DFT results

A (010) slab of monoclinic InGa2AlP4 in Cm (5.9 Å slab) was studied in DFT (r2SCAN), where its surface energy equals 0.8 J/m2.
A neutral vacancy on the hafnium sublattice in tetragonal hafnium monocarbide in I4/mmm (biaxially strained by +0.5% in the (001) plane, cell of 32 atoms) was studied in vdW-DF-cx, where its density of states within about 0.4 eV of the Fermi level equals 0.245 states/eV per atom.
tetragonal Li2MgZrO4 in I-4m2 was studied in r²SCAN+D3(BJ)-ATM, where its volume equals 10 Å³/atom.
A (11-20) slab of 2H-LiNbS2 in P63/mmc (6.7 Å slab) was studied in DFT (PBEsol), where its surface energy equals 1.7 J/m2.
Within DFT (PBEsol), a neutral vacancy on the beryllium sublattice (site 3 of 5) in monoclinic Be5CdO6 in Cm (36-atom simulation cell, with respect to the elemental phases) (remark: doubtful: it includes the strain energy of another functional's geometry) is found to have a defect formation energy of 7.9 eV.
Within vdW-DF-cx, neutral interstitial hydrogen in zinc blende ZnS (supercell size: 32 atoms, chemical potential limit: Zn-rich) (remark: doubtful: it includes the strain energy of another functional's geometry) is found to have a defect formation energy of 2.4 eV.
Within DFT (PBEsol), a neutral vacancy on the lanthanum sublattice in tetragonal lanthanum copper oxysulfide in P4/nmm (biaxially strained by +1% in the (001) plane, cell of 32 atoms) is found to have a mean outward shift of the defect site's first shell of neighbours of 0.222 Å and a largest shift of a host atom of 0.223 Å.
Within DFT (PBE), a (0001) slab of hcp cadmium metal (7.9 Å slab) (remark: doubtful: the k-mesh, or the interpolation on it, may be too coarse) is found to have a density of states within about 0.2 eV of the Fermi level of 0.386 states/eV per atom.
hexagonal BaBe3O4 in P-62c was studied in DFT (PBE), where its lattice constant a equals 4.683 Å and its lattice constant c equals 9.274 Å.
A (110) slab of cubic zirconium nitride fluoride in F-43m (7.3 Å slab) was studied in hybrid DFT (HSE06), where its computed smallest direct gap equals 4.518 eV.
Experimentally, CdF2 (fluorite, Fm-3m) has an electron affinity of 4 eV (single crystal, photoemission yield). Within revTPSS, a (111) slab of fluorite cadmium(II) fluoride (12.5 Å slab) is found to have an electron affinity of 4.8 eV.
Within r²SCAN+rVV10, the (10-10) surface of TaGeC2 in P63mc (8.4 Å film) is found to have a computed band gap of 0.0 eV.